First-principles data

Formula	Space group	System	Theory	Density of states within about 0.4 eV of the Fermi level [states/eV per atom]
tetragonal Ba-Pt-Cd compound BaPt2Cd4	P42/mnm	-	HISS	0.272
tetragonal Nb-Mn-Ru compound Nb3Mn2Ru	P4/mmm	point defect Hf_{Nb} (next to 8 Mn and 6 Nb), 1/12 substitution	HSE12	0.281